Simulation summary

LDA (VWN) predicts that monoclinic Ba₄Sr₂N₃H₃ [#12] (remark: doubtful: it includes the strain energy of another functional's geometry) has a ΔE_mix vs. P-3m1 Ba₂NH and P-3m1 Sr₂NH of 3.505 meV/atom.